Calculated properties

[LAK with a full core hole on r2SCAN geometries] amorphous indium gallium zinc oxide with an atomic ratio of In:Ga:Zn = 2:1:1, O atom (of a hydroxyl; neighbours In at 2.22 Å (which has 5 O), In at 2.30 Å (6 O), In at 2.45 Å (6 O); H at 0.986 Å; 0.99 Å from the defect) at interstitial H (charge +1; as a hydroxyl; nearest metals In at 2.6 Å, Ga at 2.6 Å, In at 2.6 Å, Ga at 2.6 Å and In at 2.9 Å) (remark: such values missed their lab check; a learned potential made the glass; includes a lasting rearrangement of the glass): shift of the onset of the O K-edge absorption (relative to the same atom without the defect) = 1.78 eV, shift of the centroid of the O K-edge absorption (relative to the same atom without the defect) = 0.75 eV
[LAK with a full core hole on r2SCAN geometries] amorphous InGaZnO4 quenched at 3 K/ps, O atom (neighbours Ga at 1.94 Å (which has 5 O), Zn at 2.01 Å (4 O), In at 2.06 Å (4 O); 2.79 Å from the defect) at an O vacancy (charge 0; the missing O was bonded to 1 Ga and 2 Zn; nearest metals Ga at 1.4 Å, Zn at 1.8 Å, Zn at 1.9 Å, Ga at 2.9 Å and Ga at 3.0 Å) (remark: such values missed their lab check; a learned potential made the glass): shift of the onset of the O K-edge absorption (relative to the same atom without the defect) = -0.84 eV, shift of the centroid of the O K-edge absorption (relative to the same atom without the defect) = 0.28 eV
[r2SCAN with half a core hole] amorphous indium gallium zinc oxide with an atomic ratio of In:Ga:Zn = 3:1:1, O atom (of those within 4 Å) whose 1s level changes most at an O vacancy (charge 0) (remark: such values missed their lab check; a learned potential made the glass; some sites may ionize in a larger cell; some sites include a lasting rearrangement of the glass): shift of the onset of the O K-edge absorption (relative to the same atom without the defect, mean over 16 sites) = -0.37 eV, shift of the onset of the O K-edge absorption (relative to the same atom without the defect, lowest of 16 sites) = -0.96 eV, shift of the onset of the O K-edge absorption (relative to the same atom without the defect, highest of 16 sites) = 0.01 eV, scatter (1σ) of the shift of the onset of the O K-edge absorption (over 16 sites) = 0.30 eV, shift of the onset of the O K-edge absorption (relative to the same atom without the defect, mean over the 3 sites where it's bonded to 3 In) = -0.52 eV, shift of the onset of the O K-edge absorption (relative to the same atom without the defect, mean over the 3 sites where it's bonded to 3 In and 1 Ga) = -0.61 eV
[LAK with a full core hole on r2SCAN geometries] amorphous In-Ga-Zn oxide (In:Ga:Zn = 5:1:6), O atom (of a hydroxyl; neighbours Zn at 2.02 Å (which has 4 O), In at 2.13 Å (5 O), In at 2.52 Å (6 O); H at 1.014 Å; 1.01 Å from the defect) at interstitial H (charge +1; as a hydroxyl; nearest metals Zn at 2.5 Å, In at 2.5 Å, Ga at 2.6 Å, Zn at 2.7 Å and Zn at 3.0 Å) (remark: such values missed their lab check; a learned potential made the glass; includes a lasting rearrangement of the glass): shift of the onset of the O K-edge absorption (relative to the same atom without the defect) = 2.04 eV, shift of the centroid of the O K-edge absorption (relative to the same atom without the defect) = 1.15 eV